DFT results

GGA-PBEsol gives a neutral vacancy on the Ta sublattice (VTa) in KTaO3 (space group No. 221) (simulation box of 35 atoms) a net magnetic moment of the simulation cell (spin only) of 4.999 Bohr magnetons and a highest spin moment of any atom of 0.400 Bohr magnetons.
rSCAN gives substitutional Au on the Zn site (AuZn) in Mg2ZnO3 (space group No. 164) (1/4 substitution) a net magnetic moment of the simulation cell (spin only) of 1 Bohr magnetons and a highest spin moment of any atom of 0.519 Bohr magnetons.
GGA-PBE gives substitutional F on the O site (FO) in TeO2 (space group No. 96) (1/16 substitution) a net magnetic moment of the simulation cell (spin only) of 1 Bohr magnetons.
rVV10 gives V substituting for W (site 2 of 2) in W3MoSe8 (space group Imm2) (1 in 6) (remark: doubtful: the moment doesn't fit the electron count, so bands are partly filled on this k-mesh) a net magnetic moment of the simulation cell (spin only) of 0.653 Bohr magnetons and a highest spin moment of any atom of 0.311 Bohr magnetons.